Simulation summary

the (001) Nb6Mo3O38Se6 surface in C2, monoclinic was studied in r2SCAN+rVV10, where its VBM depth below vacuum (semi-local functional) equals 9.06 eV and its E_vac − E_CBM (semilocal DFT) equals 6.06 eV.
The (111) surface of double perovskite LiBa2ReO6 in Fm-3m was studied in band alignment (HSE06, as a correction to r2SCAN+rVV10), where its HSE06 driving force for photocatalytic H₂ evolution at pH 7 equals 1.75 eV, its depth of the valence band edge below the water oxidation level at pH 7 with the HSE06 hybrid functional equals 0.27 eV and its lower of the HSE06 driving forces for hydrogen and oxygen evolution at pH 7 equals 0.27 eV.
the (001) Ir4Lu3La surface in P4/mmm, tetragonal was studied in r²SCAN, where its E_surf equals 1.06 J/m^2.
the (001) Sr3Ge2O7 surface in I4/mmm, tetragonal was studied in r²SCAN, where its E_surf equals 0.66 J/m^2.